DFT results

Cu3Ru3Ir2 (space group P-6m2), 1 + 1 superlattice / DFT-LDA / density of electronic states g(E) within roughly 0.4 eV on either side of the Fermi level 1.217 states/eV per atom